{"formula": "Ba2InSnS5", "sg": "Cmc21", "xc": "r²SCAN+rVV10", "second-order elastic constant C44 [GPa]": 20.5, "second-order elastic constant C55 [GPa]": 20.9, "second-order elastic constant C66 [GPa]": 29.2}
{"formula": "C7H10B2O5", "sg": "P-1", "xc": "r²SCAN+rVV10", "second-order elastic constant C11 [GPa]": 36.9, "second-order elastic constant C12 [GPa]": 11.9, "second-order elastic constant C13 [GPa]": 18.8, "second-order elastic constant C22 [GPa]": 26.1, "second-order elastic constant C23 [GPa]": 14.8, "second-order elastic constant C33 [GPa]": 27.8}
{"formula": "W2AgSrO8", "sg": "P-1, triclinic", "xc": "r2SCAN", "second-order elastic constant C11 [GPa]": 170, "second-order elastic constant C12 [GPa]": 82.5, "second-order elastic constant C13 [GPa]": 45.8, "second-order elastic constant C22 [GPa]": 183, "second-order elastic constant C23 [GPa]": 54.9, "second-order elastic constant C33 [GPa]": 58.9}
{"formula": "Zn2Ir3Fe", "sg": "Cmmm, orthorhombic", "xc": "r2SCAN", "second-order elastic constant C44 [GPa]": 137, "second-order elastic constant C55 [GPa]": 143, "second-order elastic constant C66 [GPa]": 67.5}
{"formula": "C10H8ClMnN3O2", "sg": "P-1, triclinic", "xc": "r²SCAN+rVV10", "second-order elastic constant C45 [GPa]": -1.7, "second-order elastic constant C46 [GPa]": 1.0, "second-order elastic constant C56 [GPa]": -2.0}
{"formula": "Ag5Al2", "sg": "C2/c", "xc": "r2SCAN", "second-order elastic constant C11 [GPa]": 160, "second-order elastic constant C12 [GPa]": 87.7, "second-order elastic constant C13 [GPa]": 80.1, "second-order elastic constant C22 [GPa]": 137, "second-order elastic constant C23 [GPa]": 90.8, "second-order elastic constant C33 [GPa]": 159}
{"formula": "C12H10CoN6O6", "sg": "P2_1/c, monoclinic", "xc": "r²SCAN+rVV10", "second-order elastic constant C44 [GPa]": 6.4, "second-order elastic constant C55 [GPa]": 36.2, "second-order elastic constant C66 [GPa]": 0.8, "second-order elastic constant C15 [GPa]": -9.8, "second-order elastic constant C25 [GPa]": 6.8, "second-order elastic constant C35 [GPa]": -2.6}
{"formula": "Mg2Sr2As3", "sg": "C2/m, monoclinic", "xc": "r²SCAN+rVV10", "second-order elastic constant C44 [GPa]": 38.1, "second-order elastic constant C55 [GPa]": 36.7, "second-order elastic constant C66 [GPa]": 31.2, "second-order elastic constant C15 [GPa]": -6.5, "second-order elastic constant C25 [GPa]": 3.8, "second-order elastic constant C35 [GPa]": -5.6}
{"formula": "TaZn2Al5", "sg": "C2/m", "xc": "r2SCAN", "remark": "elastically unstable", "second-order elastic constant C44 [GPa]": -41.1, "second-order elastic constant C55 [GPa]": 54.0, "second-order elastic constant C66 [GPa]": 44.0, "second-order elastic constant C15 [GPa]": -38.9, "second-order elastic constant C25 [GPa]": -0.9, "second-order elastic constant C35 [GPa]": -20.0}
{"formula": "Nb2Y2GeSi", "sg": "P4mm, tetragonal", "xc": "r2SCAN", "second-order elastic constant C11 [GPa]": 155, "second-order elastic constant C12 [GPa]": 122, "second-order elastic constant C13 [GPa]": 55.8, "second-order elastic constant C33 [GPa]": 186, "second-order elastic constant C44 [GPa]": 70.3, "second-order elastic constant C66 [GPa]": 105}
{"formula": "Ni4ZrHf2As4", "sg": "Pm, monoclinic", "xc": "r2SCAN", "second-order elastic constant C44 [GPa]": 78.4, "second-order elastic constant C55 [GPa]": 58.1, "second-order elastic constant C66 [GPa]": 76.3, "second-order elastic constant C15 [GPa]": -1.8, "second-order elastic constant C25 [GPa]": -7.5, "second-order elastic constant C35 [GPa]": -11.1}
{"formula": "AgCuMgY", "sg": "F-43m, cubic", "xc": "r2SCAN", "second-order elastic constant C11 [GPa]": 99.3, "second-order elastic constant C12 [GPa]": 60.3, "second-order elastic constant C44 [GPa]": 17.3}